Simulation summary

When WHfSe<sub>2</sub>Te<sub>2</sub> in P-6m2, hexagonal is calculated with r²SCAN+rVV10, the E<sub>form</sub> is -0.5 eV/atom.
We ran HSE on CdMg6S7 in R3m and found that its E<sub>form</sub> is -1.5 eV/atom.
When AlGa<sub>2</sub>NP<sub>2</sub> in Imm2, orthorhombic is calculated with AM05, the E<sub>form</sub> is -0.4 eV/atom.
When Sn<sub>2</sub>AuNi<sub>5</sub> in Amm2, orthorhombic is calculated with MACE-MPA-0 (machine-learned potential), the E<sub>form</sub> is -0.1 eV/atom.
We ran GGA-PBEsol on PdNi<sub>3</sub>La<sub>2</sub>As<sub>4</sub> in C222, orthorhombic and found that its E<sub>form</sub> is -0.9 eV/atom.
When LuFClI in R3m is calculated with rVV10, the E<sub>form</sub> is -2.7 eV/atom.
When Mg2AgGaS4 in I-42m is calculated with GGA-PBEsol, the E<sub>form</sub> is -1.0 eV/atom.
We ran r²SCAN on Au<sub>2</sub>Rb<sub>2</sub>Se<sub>3</sub>S in Amm2, orthorhombic and found that its E<sub>form</sub> is -0.7 eV/atom.
When Hg<sub>3</sub>Cd<sub>2</sub>MgTe<sub>6</sub> in P3m1, trigonal is calculated with r²SCAN, the E<sub>form</sub> is -0.5 eV/atom.
We ran HSE on LaPtZn in P-6m2 and found that its E<sub>form</sub> is -0.9 eV/atom.
We ran HSE on ZrSn<sub>2</sub>SiO<sub>6</sub> in R3, rhombohedral (remark: doubtful: it includes the strain energy of another functional's geometry) and found that its E<sub>form</sub> is -2.3 eV/atom.
We ran r²SCAN on InBiS2 in C2/m and found that its E<sub>form</sub> is -0.6 eV/atom.